DFT results

Compound  Symmetry  Case  Method  Remark  Maximum zone-center phonon frequency (no LO-TO splitting) [1/cm]
Cu2ZrTe3  C2/m  under 2 GPa  GGA-PBEsol  without LO-TO splitting  245
IrNiCu  I4mm  at 7.5 GPa  r²SCAN  without LO-TO splitting  280